Relaxed structures from a DFT study of these cases:
- cleavage on the (10-10) plane of LiNbO3 (R3c); LiNbO3-type structure
- the (10-10) surface of LiNbO3 (R3c); LiNbO3-type structure, cut between atomic planes 1.13 Å apart, with O outermost on both sides

They can include metastable forms, forms that only their symmetry keeps from distorting, and reference structures, such as a clean host or a free molecule. Many lattices were held, and may come from another functional. Learned potentials proposed many of the starting structures, and made any amorphous part.

A slab (18 Li, 18 Nb and 54 O atoms), relaxed in r2SCAN with the first 20 atoms held:
90
Lattice="5.1363 0 0 0 13.883 0 0 0 26.1" pbc="T T F"
O 0.997 3.753 12.074
O 4.139 10.694 12.074
Nb 2.568 2.315 12.227
Li 2.568 5.339 12.227
O 4.483 6.067 12.181
Nb 2.568 9.257 12.227
Li 2.568 12.281 12.227
O 0.653 13.008 12.181
O 4.219 1.439 12.425
O 0.918 8.38 12.425
O 1.571 1.439 13.557
O 3.565 8.38 13.557
Nb 0 0.002 13.71
Li 0 3.026 13.71
O 3.222 3.753 13.664
Nb 0 6.943 13.71
Li 0 9.967 13.71
O 1.915 10.694 13.664
O 1.651 6.067 13.908
O 3.486 13.008 13.908
Li 2.3 7.227 6.426
O 0.391 7.353 6.425
O 4.892 3.486 6.688
O 0.439 10.213 6.798
Li 0.336 5.408 6.969
Nb 5.1 8.698 7.593
Li 4.971 11.778 7.656
O 3.353 12.797 7.696
O 1.664 1.284 7.804
O 2.085 5.789 7.778
O 3.225 8.284 7.857
Nb 0.199 2.384 8.005
O 4 1.479 8.97
Nb 2.626 13.707 8.993
O 1.03 8.225 9.137
Nb 2.543 6.809 9.174
O 4.436 10.492 9.242
O 0.82 3.642 9.3
Li 2.58 9.715 9.306
O 0.96 12.826 9.348
Li 2.628 2.818 9.495
O 4.284 6.031 9.506
O 3.628 12.991 10.505
O 1.596 5.996 10.65
Nb 5.086 11.492 10.599
Li 5.111 0.565 10.742
O 1.913 1.448 10.747
Nb 0.036 4.695 10.719
Li 5.127 7.72 10.712
O 3.224 8.339 10.762
O 3.537 3.742 10.974
O 1.636 10.632 10.967
Nb 2.592 4.631 15.126
O 4.071 6.106 15.073
Li 2.606 7.686 15.081
Nb 2.548 11.646 15.145
O 0.982 12.993 15.082
Li 2.567 0.671 15.244
O 4.444 1.437 15.183
O 0.662 8.359 15.266
O 0.908 3.765 15.396
O 4.153 10.623 15.526
O 3.587 3.828 16.508
Li 5.066 5.268 16.512
O 1.506 10.748 16.503
Li 5.015 12.186 16.472
Nb 0.063 2.309 16.62
O 1.782 6.097 16.712
Nb 0.081 9.326 16.746
O 3.21 13.003 16.686
O 1.638 1.368 16.861
O 3.67 8.254 17.133
Li 2.565 2.887 17.922
O 4.112 1.662 18.057
O 0.838 3.766 18.052
Nb 2.452 7.024 18.097
O 1.248 8.548 18.117
Li 2.606 10.66 18.067
O 4.52 10.707 18.259
Nb 2.779 0.097 18.401
O 4.077 5.94 18.51
O 1.823 12.259 18.917
O 1.705 1.097 19.422
Nb 0.249 4.887 19.394
Nb 0.093 11.848 19.612
O 4.195 13.47 19.643
O 1.666 6.164 19.664
Li 5.102 1.736 19.902
O 4.821 3.746 20.606
O 0.186 11.047 21.124

A slab (18 Li, 18 Nb and 54 O atoms), relaxed in r2SCAN with the first 20 atoms held:
90
Lattice="5.1363 0 0 0 13.883 0 0 0 26.1" pbc="T T F"
O 0.997 3.753 12.074
O 4.139 10.694 12.074
Nb 2.568 2.315 12.227
Li 2.568 5.339 12.227
O 4.483 6.067 12.181
Nb 2.568 9.257 12.227
Li 2.568 12.281 12.227
O 0.653 13.008 12.181
O 4.219 1.439 12.425
O 0.918 8.38 12.425
O 1.571 1.439 13.557
O 3.565 8.38 13.557
Nb 0 0.002 13.71
Li 0 3.026 13.71
O 3.222 3.753 13.664
Nb 0 6.943 13.71
Li 0 9.967 13.71
O 1.915 10.694 13.664
O 1.651 6.067 13.908
O 3.486 13.008 13.908
O 2.961 5.417 4.809
O 4.456 1.421 6.251
Li 2.814 0.573 6.429
Nb 3.634 5.665 6.357
O 4.881 7.134 6.464
O 0.286 10.206 6.733
O 4.595 4.129 6.974
O 2.225 6.004 7.645
Nb 5.001 8.731 7.6
Nb 5.095 2.26 7.662
Li 4.758 11.827 7.658
O 3.203 13.038 7.699
O 1.688 1.517 7.839
Li 0.567 5.265 8.096
O 3.199 8.583 8.058
O 4.064 1.544 9.048
O 0.944 8.24 9.086
O 4.492 10.644 9.233
Nb 2.565 13.834 9.186
O 0.712 3.766 9.256
Nb 2.623 7.02 9.327
Li 2.644 9.982 9.307
Li 2.441 2.848 9.404
O 4.271 6.081 9.41
O 0.905 12.968 9.415
O 1.588 6.062 10.543
O 3.573 13.004 10.545
Li 5.131 0.685 10.732
O 1.903 1.454 10.696
O 3.264 8.328 10.717
Nb 5.132 11.549 10.685
Nb 5.123 4.604 10.756
Li 0.042 7.634 10.757
O 3.466 3.758 10.916
O 1.668 10.647 10.93
O 4.121 6.076 15.015
O 1.068 13.012 15.019
Li 2.585 0.806 15.097
Nb 2.609 11.57 15.136
O 4.509 1.392 15.165
Nb 2.493 4.621 15.164
Li 2.61 7.65 15.212
O 0.681 8.371 15.167
O 0.898 3.67 15.353
O 4.231 10.681 15.422
O 3.534 3.757 16.481
O 1.574 10.785 16.518
Li 0.118 12.237 16.52
O 1.813 5.971 16.592
Li 5.052 5.369 16.701
O 3.389 12.955 16.686
Nb 5.085 2.42 16.802
Nb 0.102 9.226 16.755
O 1.527 1.278 16.942
O 3.61 8.356 16.955
Li 2.677 9.881 17.832
Nb 2.642 0.055 18.002
Li 2.517 3.179 18.007
O 0.675 3.587 18.044
O 1.268 8.519 18.01
O 3.836 1.598 18.09
Nb 2.543 6.786 18.135
O 4.44 10.584 18.232
O 4.185 6.032 18.268
O 0.957 12.998 18.385
Li 0.273 5.055 19.271
Nb 4.874 11.969 19.44
O 1.758 6.109 19.565
O 3.37 13.167 19.617
O 0.442 11.406 20.898

A slab (18 Li, 18 Nb and 54 O atoms), relaxed in r2SCAN with the first 30 atoms held:
90
Lattice="5.1363 0 0 0 13.883 0 0 0 24.7" pbc="T T F"
O 1.572 6.067 10.698
O 3.566 13.008 10.698
O 1.915 1.439 10.805
O 3.222 8.38 10.805
Li 0 0.712 10.851
Nb 0 4.629 10.851
Li 0 7.653 10.851
Nb 0 11.571 10.851
O 3.486 3.753 11.049
O 1.651 10.694 11.049
O 0.998 3.753 12.181
O 4.14 10.694 12.181
Nb 2.569 2.315 12.333
Li 2.569 5.339 12.333
O 4.483 6.067 12.287
Nb 2.569 9.257 12.333
Li 2.569 12.281 12.333
O 0.654 13.008 12.287
O 4.219 1.439 12.532
O 0.918 8.38 12.532
O 1.572 1.439 13.664
O 3.566 8.38 13.664
Nb 0 0.002 13.816
Li 0 3.026 13.816
O 3.222 3.753 13.77
Nb 0 6.943 13.816
Li 0 9.967 13.816
O 1.915 10.694 13.77
O 1.651 6.067 14.015
O 3.486 13.008 14.015
O 3 5.696 5.446
O 2.136 12.635 5.445
Li 2.545 0.553 6.189
Li 2.592 7.495 6.188
O 4.277 1.318 6.345
O 0.86 8.259 6.346
O 0.866 3.588 6.435
O 4.272 10.529 6.435
Nb 2.358 4.666 6.725
Nb 2.78 11.608 6.725
Nb 5.079 2.185 7.638
Nb 0.059 9.127 7.638
O 3.661 3.779 7.734
O 1.478 10.719 7.733
O 1.585 1.238 7.934
O 1.739 6.006 7.914
O 3.553 8.179 7.935
O 3.399 12.949 7.913
Li 5.058 5.186 8.137
Li 0.081 12.127 8.135
O 4.081 1.455 9.181
O 1.057 8.397 9.18
O 0.687 3.78 9.338
O 4.451 10.722 9.337
Nb 2.596 0.098 9.412
Li 2.634 3.058 9.398
Nb 2.542 7.039 9.413
Li 2.506 9.998 9.397
O 4.171 6.067 9.588
O 0.967 13.009 9.587
Li 2.676 0.586 15.06
O 4.101 6.047 15.077
Li 2.458 7.551 15.059
O 1.035 12.984 15.077
O 4.515 1.42 15.267
Nb 2.518 4.593 15.283
O 0.62 8.365 15.269
Nb 2.618 11.534 15.284
O 0.958 3.642 15.513
O 4.182 10.589 15.514
O 3.614 3.909 16.716
Li 5.084 5.66 16.692
O 1.865 6.109 16.654
O 1.524 10.847 16.718
Li 0.044 12.568 16.69
O 3.267 13.05 16.651
Nb 4.931 2.366 16.995
Nb 0.205 9.308 16.999
O 0.802 0.547 17.44
O 4.33 7.492 17.441
Nb 2.497 0.099 18.08
O 0.924 3.198 18.086
Nb 2.636 7.038 18.084
O 4.215 10.147 18.088
O 3.567 1.696 18.251
O 1.566 8.634 18.256
Li 2.597 3.904 18.593
Li 2.542 10.856 18.604
O 2.752 5.786 19.321
O 2.39 12.734 19.321
